Computed values

formula & space group & case & theory & remark & result \\
\hline
TaN & P$\bar{6}$m2 & randomly distributed substitutional O on N sites, N-site fraction 24%, overall site fraction 11.8/100 & r2SCAN on PBEsol geometries & - & approximate relative contribution of tantalum to the PDOS at E$_{F}$ 90 %; approximate relative contribution of nitrogen to the PDOS at E$_{F}$ 6 %; approximate relative contribution of oxygen to the PDOS at E$_{F}$ 5 % \\
non-crystalline Si$_{3}$N$_{4}$ & - & one N2 molecule, most favorable site in one cell, center to nearest glass atom 2.63 Å before insertion, shortest contact after insertion 2.55 Å for N–N & rev-vdW-DF2 on r2SCAN+rVV10 geometries & not checked against measurements; a learned potential made the glass; for the intact gas, which may also react with the glass & gas insertion energy E$_{ins}$ (w.r.t. the free gas, negative for binding) 1.06 eV \\